Computed values

wurtzite Al0.67Sc0.33N alloyed with Y at 8.33% of the cation sites ((0001) film at +1% biaxial strain, one quasi-random Al28Sc16Y4N48 cell, lowest unconstrained path found for polarization reversal in 48 formula units) was studied in r2SCAN+rVV10, where its volume per cation site at the transition state equals 24.00 Å³, its axial ratio c/a at the transition state equals 1.461 and its computed band gap (at the transition state) equals 2.7 eV.
Within r2SCAN+rVV10, polar orthorhombic (Pca21) ZrO2 with Ti on 6.25% of the cation sites ((001) film at -1% biaxial strain, one quasi-random Zr30Ti2O64 cell, uniform polarization reversal with oxygen crossing the cation planes, through Pbcm) is found to have a volume per cation site at the transition state of 32.59 Å³ and a computed band gap (at the transition state) of 3.6 eV.
Within r2SCAN+rVV10, polar Pca2₁ HfO2 with cation-site V and anion-site N fractions of 3.12% and 1.56% respectively (stress-free, one quasi-random Hf31VO63N cell, lowest unconstrained path found for polarization reversal in 32 formula units) is found to have a volume per cation site at the transition state of 32.70 Å³ and a computed band gap (at the transition state) of 2.5 eV.
sphalerite-structure Ga0.75Sc0.25N:Y (2.08 at.% of cations) (stress-free, one quasi-random Ga35Sc12YN48 cell) was studied in r2SCAN+rVV10, where its cell volume normalized per cation site equals 24.32 Å³.
wurtzite ZnS with Ca on 16.7% of the cation sites (stress-free, one quasi-random Zn40Ca8S48 cell) was studied in r2SCAN+rVV10, where its cell volume normalized per cation site equals 41.66 Å³, its ratio of the c to the a lattice parameter equals 1.599 and its mean u parameter equals 0.3812.
Within r2SCAN+rVV10, monoclinic (P21/c) Hf0.5Zr0.5O2 with Mg on 3.12% of the cation sites and compensating vacancies on 1.56% of the O sites (clamped to the polar phase's (111) plane at 0% biaxial strain, in its own lowest orientation, one quasi-random Zr16Hf15MgO63 cell) (remark: the monoclinic phase is strongly distorted) is found to have a cell volume normalized per cation site of 35.16 Å³ and an average biaxial film stress σf (compressive negative) of 3.3 GPa.
tetragonal (P42/nmc) Hf0.5Zr0.5O2 with Al on 6.25% of the cation sites, Ge on 3.12% of the cation sites and compensating vacancies on 1.56% of the O sites (stress-free, one quasi-random Zr15Hf14Al2GeO63 cell) was studied in r2SCAN+rVV10 (remark: the tetragonal cell is distorted, and is tetragonal only on average), where its cell volume normalized per cation site equals 33.14 Å³.
Within r2SCAN+rVV10, Pca2_1 ZrO2:Ce (6.25% of cation sites) with the dopants placed in successive adjacent cation planes perpendicular to the polar phase's c axis (stress-free, Zr30Ce2O64 cell) is found to have a cell volume normalized per cation site of 34.38 Å³ and a mean polar displacement of the anions from their fluorite sites of 0.278 Å.